First-principles data

r2SCAN predicts that Pd4SrZn (space group Cmmm, no. 65) has a N(E) within ~0.4 eV of EF of 0.453 states/eV per atom and a highest zone-center phonon frequency of the computed cell of 229.2 cm-1. HISS gives AgGaZr (space group P6_3/mmc, no. 194) a N(E) within ~0.4 eV of EF of 0.547 states/eV per atom. HSE06 predicts that Mo3TeS8 (space group R-3m) has a N(E) within ~0.4 eV of EF of 0.178 states/eV per atom, a DOS spin polarization near EF of -51.31 % and a largest atomic spin magnetic moment of 1.130 μB. HSE06 gives Ni2V (space group Cmcm, no. 63) (on the lattice of NbNi2) a N(E) within ~0.4 eV of EF of 0.413 states/eV per atom and a highest zone-center phonon frequency of the computed cell of 234.4 cm-1. r2SCAN predicts that Hf3O8W (space group Immm, no. 71) (on the lattice of Ir3WO8) has a N(E) within ~0.4 eV of EF of 0.461 states/eV per atom. WC predicts that NiPt2Cu2Ga (space group P2/m) has a N(E) within ~0.4 eV of EF of 0.536 states/eV per atom. PBEsol predicts that Ba3Ti2S6 (space group I4/mmm) has a N(E) within ~0.4 eV of EF of 0.622 states/eV per atom, a DOS spin polarization near EF of 8.16 % and a largest atomic spin magnetic moment of 0.095 μB. r2SCAN predicts that Ga3Sc4Si5 (space group Cm, no. 8) has a N(E) within ~0.4 eV of EF of 0.457 states/eV per atom.